First-principles data

crystal & symmetry & method & L* & a* (CIELAB colour) & CIELAB b* (+ yellow, − blue) & CIELAB chroma \\
\hline
Zr$_2$Pt$_4$AlSi$_3$ & P$\bar{4}$m2 & r2SCAN & 76 & -2 & 7 & 7 \\